compound  symmetry  case  experiment  theory  remark  result
Au₃Rb₂Sb₄  Fmmm  -  -  r2SCAN  -  ΔEf -0.32 eV per atom
UThC₂ (101̄4) surface  R3̄m  -  -  r2SCAN  -  surface formation energy 1.13 J/m²
Sb₂AsS₂  C2/m  -  density = 5.21 g/cm³ (pääkkönenite, X-ray density)  r²SCAN+rVV10  -  theoretical density 5.18 g/cm3; energy above the lowest-energy combination of other phases -9 meV/atom; cohesive energy of the solid 3.19 eV per atom
Hf₂La₂O₇ pyrochlore  -  -  -  r²SCAN, at 300 K with vibrations  -  V(300 K) from r2SCAN with phonon contributions 14.37 Å³/atom
TiMgBi₂O₆  R3  -  -  r2SCAN  -  lattice thermal conductivity κa at room temperature from r2SCAN BTE calculations 2.50 W/(m K); BTE-calculated b-direction phonon thermal conductivity κph at room temperature in r2SCAN 2.50 W/(m K); c-axis lattice thermal conductivity at room temperature from the Boltzmann transport equation with r2SCAN 2.40 W/(m K); phonon mean free path at which the normalized cumulative κL reaches 0.5 (BTE with r2SCAN, T = 300 K) 30.7 nm; lattice contribution to the thermal conductivity at room temperature (directional average, single isotope per element, r2SCAN + BTE) 2.47 W/(m K); four-phonon (4ph) share of scattering among the phonons responsible for heat transport at room temperature from the Peierls–Boltzmann equation in r2SCAN 23.8 %
LaGa2Al2  I4/mmm  (114) surface  -  r2SCAN  -  E_vac − EF 3.63 eV
hcp Dy (202̄3) surface  -  -  -  r2SCAN  perhaps lowered by a distortion  surface formation energy 1.07 J/m²
Zr₅MgN₆  C2/m  -  -  r²SCAN+rVV10  -  net spin moment 0.00 μB/atom
adelite (CaMgAsO₅H)  -  -  density = 3.74 g/cm³ (adelite)  r2SCAN  -  theoretical density 3.71 g/cm3; energy above the lowest-energy combination of other phases -18 meV/atom; cohesive energy of the solid 4.88 eV per atom
Cu2ZnSiSe3S  Cm  -  -  r²SCAN+rVV10  -  net spin moment 0.00 μB/atom
Mg3WN4  Pmn21  temperature: 300, mass of: W, mass: 28.0  -  Boltzmann equation in r²SCAN, with W's mass set to 28  -  off-diagonal share of the phonon thermal conductivity at room temperature from r2SCAN Boltzmann transport with one atomic species assigned a different mass 0.73 %; 4-phonon to total scattering rate ratio τ_4ph⁻¹/τ_tot⁻¹ for heat-carrying modes with one element's mass rescaled (phonon BTE, r2SCAN, 300 K) 2.8 %; phonon MFP at 50% κL accumulation at room temperature from the r2SCAN BTE with the atomic mass of one element modified 134.0 nm; κph,a (300 K, r2SCAN BTE, modified mass for one atomic species) 44.95 W/(m K); b-direction κph at room temperature from the Peierls–Boltzmann equation at the r²SCAN level, with one element assigned a different atomic mass 40.16 W/(m K); c-axis lattice thermal conductivity at room temperature from the Boltzmann transport equation in r2SCAN with the atomic mass of one element altered 47.82 W/(m K)
cubic Lu₂O₃  -  -  band gap = 5.8 eV (cubic)  r2SCAN  -  theoretical smallest direct gap 4.10 eV
Cu₆GeWS₈  F4̄3m  -  -  HSE06 with spin-orbit coupling where it matters, at 300 K  -  density of states effective mass of holes calculated with the HSE06 hybrid functional 3.14 m_0
gamma-Ge₃N₄  -  -  -  r2SCAN  -  net spin moment 0.00 μB/atom
X2-Sc₂SiO₅  C2/c  -  -  r²SCAN0  -  ε∞ 3.26; frequency of the lowest-lying optic mode at the zone centre 121 cm⁻¹; highest Γ-point phonon frequency including LO–TO splitting 1086 cm⁻¹
ZnCa₃O (210) surface  Pm3̄m  -  -  r2SCAN  -  surface formation energy 0.84 J/m²
In₅P₃S₃  Pmm2  -  -  r2SCAN  -  ΔEf -0.52 eV per atom
ZnHoCsTe₃  Cmcm  -  band gap = 2.12 eV (orthorhombic, approximate)  r2SCAN  4f levels left out  theoretical energy band gap 1.77 eV
BeZn₃Se₄  P4̄3m  -  -  r²SCAN+rVV10  -  ΔEf -0.84 eV per atom
ZnSrOTe  Cmcm  -  -  r2SCAN  -  theoretical density 5.63 g/cm3; energy above the lowest-energy combination of other phases 129 meV/atom; cohesive energy of the solid 3.80 eV per atom
In₄Rh₂Zr₅  Pbam  -  -  r²SCAN, with independent particles  -  optical constant k of the film at 365 nm 2.67; film refractive index at 365 nm 2.54
Nb₄H₃Se₂S₆  P6₃/mmc  -  -  r²SCAN+rVV10  -  energy of exfoliation 21.9 meV/Å²
inverse spinel In₂MgO₄  Imma  -  -  r2SCAN  -  highest principal lattice thermal conductivity (LTC) at room temperature from an r2SCAN phonon BTE calculation 21.55 W/(m K)
3R-GaAgO₂  -  -  -  HSE06  -  lattice thermal conductivity along the most conductive direction at room temperature from the Boltzmann transport equation with HSE06 28.43 W/(m K)
Sr₆ScAlB₆O₁₈  R3̄  -  -  r2SCAN  -  Debye average elastic wave velocity (vm) 4.00 km/s; longitudinal sound velocity along the fastest direction 7.45 km/s; slowest speed of sound in any crystal direction 3.17 km/s; longitudinal acoustic impedance of the polycrystalline aggregate 26.9 MRayl; minimum lattice thermal conductivity at room temperature (Cahill model) 1.22 W/(m K)
Ga₂SrAs₂  P2/m  -  density = 5.175 g/cm³ (monoclinic, 200 K, X-ray density)  r2SCAN  -  theoretical density 5.13 g/cm3; energy above the lowest-energy combination of other phases -21 meV/atom; cohesive energy of the solid 3.43 eV per atom
AlZr3N2  P63/mmc  -  -  r2SCAN  -  net spin moment 0.00 μB/atom
La3SnN  Pm-3m  -  -  isotropic Eliashberg theory in r²SCAN  -  r2SCAN-based critical temperature within the isotropic Migdal–Eliashberg formalism 1.8 K
RhNiB  C2/m  -  -  r2SCAN  -  B0 258 GPa
H-LaBO3  P21/m  (001) surface  -  r²SCAN+rVV10  -  surface formation energy 0.84 J/m²
Al₂Co₃B₂  Cmmm  -  -  r²SCAN, with independent particles  -  optical constant k of the film at 365 nm 1.68; film refractive index at 365 nm 2.67
wurtzite GaN  P63mc  -  -  r²SCAN with the gap of HSE06, with independent particles  -  optical constant k of the film at 532 nm 0.00; film refractive index at 532 nm 2.31